Q: What does DFT (r2SCAN) give for the (100) surface of TaWSi4 (C2/m) (12.0 Å film)?
A: The density of states within about 0.2 eV of the Fermi level is 0.461 states/eV per atom.